Simulation summary

Compound & Functional & Remark & Result \\
\hline
a-Hf₀.₅W₀.₂₇Ba₀.₂₃O₂.₀₄ & r2SCAN+rVV10 & a learned potential made the glass & harmonic specific heat at 100 K 0.138 J/(g K); harmonic specific heat at 150 K 0.191 J/(g K); harmonic specific heat at 200 K 0.231 J/(g K); harmonic specific heat at 250 K 0.261 J/(g K); harmonic specific heat at room temperature 0.284 J/(g K); harmonic specific heat at 400 K 0.314 J/(g K) \\
amorphous Si81B19 oxynitride with 68% N & r2SCAN+rVV10 & a learned potential made the glass & harmonic specific heat at 100 K 0.190 J/(g K); harmonic specific heat at 150 K 0.343 J/(g K); harmonic specific heat at 200 K 0.485 J/(g K); harmonic specific heat at 250 K 0.611 J/(g K); harmonic specific heat at room temperature 0.719 J/(g K); harmonic specific heat at 400 K 0.885 J/(g K) \\
a-Hf₀.₅₂Si₀.₃₂Sr₀.₁₆O₁.₈₄ & r2SCAN+rVV10 & a learned potential made the glass & harmonic specific heat at 100 K 0.150 J/(g K); harmonic specific heat at 150 K 0.219 J/(g K); harmonic specific heat at 200 K 0.273 J/(g K); harmonic specific heat at 250 K 0.315 J/(g K); harmonic specific heat at room temperature 0.347 J/(g K); harmonic specific heat at 400 K 0.392 J/(g K) \\
amorphous Hf46Al38Si16 oxide & r2SCAN+rVV10 & a learned potential made the glass & harmonic specific heat at 100 K 0.141 J/(g K); harmonic specific heat at 150 K 0.221 J/(g K); harmonic specific heat at 200 K 0.288 J/(g K); harmonic specific heat at 250 K 0.342 J/(g K); harmonic specific heat at room temperature 0.384 J/(g K); harmonic specific heat at 400 K 0.441 J/(g K) \\
a-Si₀.₅B₀.₂₅Li₀.₂₅O₁.₅ & r2SCAN+rVV10 & a learned potential made the glass & harmonic specific heat at 500 K 1.14 J/(g K); harmonic specific heat at 600 K 1.22 J/(g K) \\
amorphous B55N23H22 at 2.413 g/cm³ & r2SCAN+rVV10 & a learned potential made the glass & harmonic specific heat at 500 K 1.63 J/(g K); harmonic specific heat at 600 K 1.83 J/(g K) \\
amorphous Al50Y50 oxynitride with 29% N & r2SCAN+rVV10 & a learned potential made the glass & harmonic specific heat at 100 K 0.200 J/(g K); harmonic specific heat at 150 K 0.314 J/(g K); harmonic specific heat at 200 K 0.406 J/(g K); harmonic specific heat at 250 K 0.477 J/(g K); harmonic specific heat at room temperature 0.531 J/(g K); harmonic specific heat at 400 K 0.602 J/(g K) \\
a-Ge₀.₂Sb₀.₁₃Te₀.₆₇ & r2SCAN+rVV10 & a learned potential made the glass & harmonic specific heat at 500 K 0.213 J/(g K); harmonic specific heat at 600 K 0.214 J/(g K) \\
amorphous hafnium zirconium oxynitride (Zr/(Hf+Zr) = 0.09, N/(N+O) = 0.46) & r2SCAN+rVV10 & a learned potential made the glass & harmonic specific heat at 100 K 0.111 J/(g K); harmonic specific heat at 150 K 0.161 J/(g K); harmonic specific heat at 200 K 0.201 J/(g K); harmonic specific heat at 250 K 0.231 J/(g K); harmonic specific heat at room temperature 0.254 J/(g K); harmonic specific heat at 400 K 0.283 J/(g K) \\
a-In₀.₃₈Sn₀.₃₆Al₀.₁₈Hf₀.₀₈O₁.₇₂ & r2SCAN+rVV10 & a learned potential made the glass & harmonic specific heat at 100 K 0.155 J/(g K); harmonic specific heat at 150 K 0.235 J/(g K); harmonic specific heat at 200 K 0.298 J/(g K); harmonic specific heat at 250 K 0.346 J/(g K); harmonic specific heat at room temperature 0.382 J/(g K); harmonic specific heat at 400 K 0.427 J/(g K) \\
amorphous Sn64Zn36 oxide & r2SCAN+rVV10 & a learned potential made the glass & harmonic specific heat at 500 K 0.470 J/(g K); harmonic specific heat at 600 K 0.485 J/(g K) \\
amorphous silicon aluminum oxynitride (Al/(Si+Al) = 0.33, N/(N+O) = 0.38) & r2SCAN+rVV10 & a learned potential made the glass & harmonic specific heat at 500 K 0.977 J/(g K); harmonic specific heat at 600 K 1.04 J/(g K) \\
amorphous Fe70P18Si7B5 & DFT-r2SCAN & a learned potential made the glass & harmonic specific heat at 100 K 0.249 J/(g K); harmonic specific heat at 150 K 0.351 J/(g K); harmonic specific heat at 200 K 0.410 J/(g K); harmonic specific heat at 250 K 0.445 J/(g K); harmonic specific heat at room temperature 0.468 J/(g K); harmonic specific heat at 400 K 0.492 J/(g K) \\
a-Si₀.₁₇Te₀.₇Se₀.₁₃ & r2SCAN+rVV10 & a learned potential made the glass & harmonic specific heat at 100 K 0.176 J/(g K); harmonic specific heat at 150 K 0.200 J/(g K); harmonic specific heat at 200 K 0.213 J/(g K); harmonic specific heat at 250 K 0.221 J/(g K); harmonic specific heat at room temperature 0.226 J/(g K); harmonic specific heat at 400 K 0.231 J/(g K) \\
Fe₀.₆₇Ta₀.₂Co₀.₁₃ amorphous alloy & DFT-r2SCAN & a learned potential made the glass; some cells are partly ordered & harmonic specific heat at 100 K 0.179 J/(g K); harmonic specific heat at 150 K 0.235 J/(g K); harmonic specific heat at 200 K 0.263 J/(g K); harmonic specific heat at 250 K 0.278 J/(g K); harmonic specific heat at room temperature 0.287 J/(g K); harmonic specific heat at 400 K 0.296 J/(g K) \\
Zr₀.₆₁Y₀.₃₉ amorphous alloy & DFT-r2SCAN & a learned potential made the glass; some cells are partly ordered & harmonic specific heat at 100 K 0.215 J/(g K); harmonic specific heat at 150 K 0.246 J/(g K); harmonic specific heat at 200 K 0.258 J/(g K); harmonic specific heat at 250 K 0.264 J/(g K); harmonic specific heat at room temperature 0.268 J/(g K); harmonic specific heat at 400 K 0.271 J/(g K) \\
a-B-H-N (31 at.% H and 29 at.% N, balance B, 2.009 g/cm3) & r2SCAN+rVV10 & a learned potential made the glass & harmonic specific heat at 100 K 0.208 J/(g K); harmonic specific heat at 150 K 0.398 J/(g K); harmonic specific heat at 200 K 0.608 J/(g K); harmonic specific heat at 250 K 0.822 J/(g K); harmonic specific heat at room temperature 1.03 J/(g K); harmonic specific heat at 400 K 1.39 J/(g K) \\
amorphous Hf60Zr28Si12 oxide & r2SCAN+rVV10 & a learned potential made the glass & harmonic specific heat at 500 K 0.392 J/(g K); harmonic specific heat at 600 K 0.406 J/(g K) \\
Fe₀.₆₄Si₀.₂B₀.₁₆ amorphous alloy & DFT-r2SCAN & a learned potential made the glass & harmonic specific heat at 500 K 0.543 J/(g K); harmonic specific heat at 600 K 0.554 J/(g K) \\
Co₀.₆₄B₀.₂₇P₀.₀₉ amorphous alloy & DFT-r2SCAN & a learned potential made the glass & harmonic specific heat at 100 K 0.216 J/(g K); harmonic specific heat at 150 K 0.324 J/(g K); harmonic specific heat at 200 K 0.395 J/(g K); harmonic specific heat at 250 K 0.442 J/(g K); harmonic specific heat at room temperature 0.474 J/(g K); harmonic specific heat at 400 K 0.512 J/(g K) \\
a-Si-N-H (32 at.% N and 26 at.% H, balance Si, 2.024 g/cm3) & r2SCAN+rVV10 & a learned potential made the glass & harmonic specific heat at 500 K 1.10 J/(g K); harmonic specific heat at 600 K 1.18 J/(g K) \\
amorphous Co76B24 & DFT-r2SCAN & a learned potential made the glass & harmonic specific heat at 100 K 0.225 J/(g K); harmonic specific heat at 150 K 0.322 J/(g K); harmonic specific heat at 200 K 0.383 J/(g K); harmonic specific heat at 250 K 0.421 J/(g K); harmonic specific heat at room temperature 0.447 J/(g K); harmonic specific heat at 400 K 0.477 J/(g K) \\
a-Pb$_{0.5}$Ba$_{0.4}$Bi$_{0.1}$O$_x$ & r2SCAN+rVV10 & a learned potential made the glass & harmonic specific heat at 500 K 0.249 J/(g K); harmonic specific heat at 600 K 0.252 J/(g K) \\
a-B₀.₂₆C₀.₆₅N₀.₀₉ (2.382 g/cm3) & r2SCAN+rVV10 & a learned potential made the glass & harmonic specific heat at 100 K 0.145 J/(g K); harmonic specific heat at 150 K 0.310 J/(g K); harmonic specific heat at 200 K 0.491 J/(g K); harmonic specific heat at 250 K 0.671 J/(g K); harmonic specific heat at room temperature 0.840 J/(g K); harmonic specific heat at 400 K 1.13 J/(g K) \\
a-Sb₀.₃₃Te₀.₃₁S₀.₃₆ & r2SCAN+rVV10 & a learned potential made the glass & harmonic specific heat at 100 K 0.197 J/(g K); harmonic specific heat at 150 K 0.229 J/(g K); harmonic specific heat at 200 K 0.246 J/(g K); harmonic specific heat at 250 K 0.255 J/(g K); harmonic specific heat at room temperature 0.260 J/(g K); harmonic specific heat at 400 K 0.266 J/(g K) \\
a-Ga₀.₄₁Sn₀.₃₈Zn₀.₂₁O₁.₅₈₅ & r2SCAN+rVV10 & a learned potential made the glass & harmonic specific heat at 100 K 0.183 J/(g K); harmonic specific heat at 150 K 0.272 J/(g K); harmonic specific heat at 200 K 0.341 J/(g K); harmonic specific heat at 250 K 0.394 J/(g K); harmonic specific heat at room temperature 0.432 J/(g K); harmonic specific heat at 400 K 0.482 J/(g K) \\
Ti₀.₅₃Cu₀.₁₅Si₀.₃₂ amorphous alloy & DFT-r2SCAN & a learned potential made the glass & harmonic specific heat at 500 K 0.543 J/(g K); harmonic specific heat at 600 K 0.551 J/(g K) \\
a-Si$_{0.49}$Al$_{0.17}$B$_{0.17}$Mg$_{0.17}$O$_x$ & r2SCAN+rVV10 & a learned potential made the glass & harmonic specific heat at 500 K 1.03 J/(g K); harmonic specific heat at 600 K 1.09 J/(g K) \\
Ca₀.₅₄Ti₀.₂₁Zr₀.₁₈Ni₀.₀₇ amorphous alloy & DFT-r2SCAN & a learned potential made the glass; the alloy has partly unmixed & harmonic specific heat at 500 K 0.471 J/(g K); harmonic specific heat at 600 K 0.473 J/(g K) \\
a-Sn₀.₄₈Zn₀.₃₇Ge₀.₁₅O₁.₆₃ & r2SCAN+rVV10 & a learned potential made the glass & harmonic specific heat at 500 K 0.496 J/(g K); harmonic specific heat at 600 K 0.512 J/(g K) \\
amorphous silicon aluminum oxynitride (Al/(Si+Al) = 0.49, N/(N+O) = 0.12) & r2SCAN+rVV10 & a learned potential made the glass & harmonic specific heat at 500 K 0.989 J/(g K); harmonic specific heat at 600 K 1.05 J/(g K) \\
amorphous B51Al29Si20 oxide & r2SCAN+rVV10 & a learned potential made the glass & harmonic specific heat at 100 K 0.299 J/(g K); harmonic specific heat at 150 K 0.457 J/(g K); harmonic specific heat at 200 K 0.597 J/(g K); harmonic specific heat at 250 K 0.717 J/(g K); harmonic specific heat at room temperature 0.820 J/(g K); harmonic specific heat at 400 K 0.981 J/(g K) \\